We ran r2SCAN on MnIr3Pt2Cu2 in P4/mmm, no. 123 and found that its net moment is 0.0 μB/atom.
When Tl2CuNiCl6 in Cmmm, no. 65 is calculated with r2SCAN, the largest atomic moment is 1.48 μB, the magnetisation is 0.00 T and the lead of parallel spins over the best other order is -60 meV per magnetic atom.
We ran r2SCAN on TiFe2B2 in Pmm2 and found that its energy of formation is -0.6 eV/atom.
We ran HSEsol on Rb2SiOSe2 in C2/m, no. 12 and found that its calculated least direct gap is 3.82 eV, its density is 3.43 g/cm³ and its energy above competing phases is 59 meV/atom.